Computed values

[PBEsol] monoclinic HgIn4S3 (P2/c, monoclinic): volume = 23 Å³/atom
[LDA] orthorhombic Br6C18 (Fdd2, orthorhombic), at a pressure of 3 GPa: computed smallest direct gap = 1.177 eV
[HSE06+D3] α-F2Kr (remark: doubtful): hole mass (harmonic mean over directions) = 4.184 m_e
[vdW-DF3-opt2] hexagonal Ge2Hf (P6/mmm, hexagonal): density of states within about 0.2 eV of the Fermi level = 0.536 states/eV per atom, mean Fermi velocity = 6.782 10⁵ m/s, energy relative to the Cmcm structure = 545.4 meV/atom
[GFN1-xTB (tight binding)] orthorhombic Se3Ti (Cmcm, orthorhombic), biaxially strained by +1.2% in the (010) plane: density of states within about 0.2 eV of the Fermi level = 0.212 states/eV per atom, energy relative to the unstrained cell = 1.904 meV/atom, mean in-plane stress, positive in tension = 1.484 GPa
[evGW0@PBEsol] monoclinic IN3Pb (P21/m, monoclinic): onset of strong absorption (10 per μm) = 3.642 eV, reflectance at 589 nm = 19.04 %, refractive index at 589 nm = 2.549, extinction coefficient at 589 nm = 0.000, refractive index at 193 nm = 1.419, extinction coefficient at 193 nm = 1.902
[LDA] triclinic C18H12Cl4 (P-1, triclinic): mean electron effective mass = 0.57 m_e
[r²SCAN] infinite-layer nickelate GdNiO2: net magnetic moment = 2.0 μB/atom